Simulation summary

| Formula | Space group | System | Functional | Remark | Result | experiment |
|---|---|---|---|---|---|---|
| MgPt5Pd2 | #139 | - | r²SCAN | - | formation enthalpy -0.35 eV atom⁻¹ | - |
| MgZrCuRh | #111 | - | PBEsol | - | DOS within ~0.4 eV of E_F 0.619 states/eV per atom; Hill shear modulus 41.97 GPa; VRH Young's modulus 113.1 GPa; elastic constant C11 160.2 GPa; elastic constant C12 109.6 GPa; elastic constant C13 101.8 GPa | - |
| Ti2TaMoC3 | #1 | - | r2SCAN+D3(BJ)-ATM | doubtful: it includes the strain energy of another functional's geometry | E_rel (reference: P-1 ordering, 80% unlike pairs) -5.902 meV per atom | - |
| PdTe | Fm-3m | +1.5% biaxial strain in the (001) plane, other dimensions held | optB88-vdW | - | DOS within ~0.2 eV of E_F 0.680 states/eV per atom; average Fermi velocity 8.885 10⁵ m/s; strain energy 6.932 meV per atom; direction-averaged in-plane stress σ_ip (positive for tension) 3.041 GPa | - |
| LuScH2Br4 | P-62m | - | rev-vdW-DF2 | - | volume 20.1 Å3/atom | - |
| BeTe | F-43m | - | GAM | - | effective mass of electrons 0.41 mₑ | - |
| Cs3Na6SbAs2O12 | #23 | applied [010]–[001] shear of +1.5% | r²SCAN | - | effective mass of electrons 0.53 mₑ | - |
| IrPdNi4Ge4Si2 | I4mm | +2.4% biaxial strain in the (100) plane | PBEsol | - | calculated energy gap 0.00 eV | - |
| RbMnTe2 | #119 | - | PBEsol | - | element-resolved orbital moment for the most magnetic element 0.089 μ_B | - |
| Ce4Pt3AuIn2 | #38 | - | PBEsol | - | volume 22.6 Å3/atom | - |
| ZrAu4 | #87 | (001) in-plane biaxial strain of +1% | HSEsol+SOC | - | DOS within ~0.2 eV of E_F 0.212 states/eV per atom; strain energy 1.093 meV per atom; direction-averaged in-plane stress σ_ip (positive for tension) 0.798 GPa | - |
| Ta5WMn4 | #123 | under 3 GPa | HISS | - | calculated energy gap 0.00 eV | - |
| VPtSe2Te2 | - | sheet | r²SCAN | doubtful | vacuum work function 4.59 eV | - |
| CdCr2SnO6 | #146 | - | WC | - | calculated energy gap 0.68 eV | - |
| Fr2NaLiSe2 | P-4m2 | - | r²SCAN | - | formation enthalpy -1.29 eV atom⁻¹ | - |
| BaVNiP2 | #119 | - | PBEsol | - | elastic constant C13 54.34 GPa; elastic constant C33 108.2 GPa; elastic constant C44 45.55 GPa; highest spin magnetic moment among all atomic sites 0.934 μ_B; magnetocrystalline anisotropy energy (MAE, easy axis positive) 0.001 meV per atom; MAE density (easy axis if positive) 0.011 MJ/m³ | - |
| antimony trisulfide (Sb2S3) | #167 | - | LDA | - | calculated energy gap 0.53 eV | Sb2S3 (antimonite, Pnma): band gap = 1.7 eV |
| In6WO12 | #148 | - | r²SCAN | - | effective mass of electrons 0.27 mₑ | - |
| oxygen (O) | #136 | - | SOGGA | - | highest spin magnetic moment among all atomic sites 0.805 μ_B; median photon energy of the optical transitions 13.91 eV | - |
| Ga2Al5Sb7 | R3m | +2% biaxial strain in the (0001) plane | HSE06 | - | calculated smallest direct gap 0.847 eV | - |
| Hg3HfSe2Br6 | #14 | - | r2SCAN50 | - | calculated energy gap 5.69 eV | - |
| Sr3NiBi2O9 | #164 | - | r²SCAN | - | volume 13.7 Å3/atom | - |
| CTe2 | P42/mnm | - | optPBE-vdW | - | effective mass of electrons 0.76 mₑ | - |
| MgCd2Sn2S5 | R-3m | - | PBEsol | without LO-TO splitting | ω_max(Γ) 295 cm-1 | - |
| CH4N2Se | #129 | under 0.5 GPa | HSE06+D3 | - | effective mass of electrons 0.73 mₑ | - |
| CsHg2P | I41/amd | - | HSE06 | doubtful: it includes the strain energy of another functional's geometry | formation enthalpy 0.09 eV atom⁻¹ | - |
| V2MoCrN4 | #187 | - | SevenNet-l3i5 (machine-learned potential) | - | elastic constant C44 97.06 GPa; polycrystalline Poisson's ratio ν (Hill average) 0.312; longitudinal sound velocity v_l (polycrystalline) 8.292 km s⁻¹; isotropic aggregate V_S 4.331 km s⁻¹; elastic Debye temperature θ_D 690.0 K | - |
| Sr2PbS3 | #71 | - | HSE06 | - | effective mass of electrons 0.25 mₑ | - |
| TaCu2Al5 | I4/mmm | - | LDA (VWN) | - | DOS within ~0.2 eV of E_F 0.389 states/eV per atom | - |
| ZnGaAlS4 | #82 | - | LDA | - | effective mass of electrons 0.26 mₑ | - |
| CuAgC4N6 | Amm2 | +1% biaxial strain in the (001) plane | PET-OMat-S (machine-learned potential) | doubtful: it relaxed to a cell whose proportions differ from the given one's by over 8% | strain energy 0.292 meV per atom; direction-averaged in-plane stress σ_ip (positive for tension) 0.229 GPa | - |
| Na2ScInCl6 | R3 | +2.25% uniaxial strain along [1-100] | PBEsol | doubtful | harmonic mean of the directional hole effective masses 8.088 mₑ | - |